Computed values

Crystal & Space group & System & Theory & Remark & Result \\
\hline
C₈H₉BrN₂O₃ & P-1 & - & DFT-LDA & doubtful & hole effective mass (harmonic mean over directions) 6.685 m_e \\
Cd2 Mg1 Te6 Zn3 & Cm & -1.5% biaxial strain parallel to (010) & DFT (PBEsol) & - & mean atomic volume 30.4 Å^3/atom \\